Computed values

Q: What does DFT (PBEsol) give for Na₃Cl₂Br (P6̄m2) (ε_biax = +1.5% in the (0001) plane) (remark: without LO-TO splitting)?
A: The highest zone-center phonon is 235 cm⁻¹.

Q: What does optB88-vdW give for Rb₂CdHfSe₄ (P6̄m2) (remark: doubtful: it includes the strain energy of another functional's geometry)?
A: The formation energy is -0.84 eV per atom.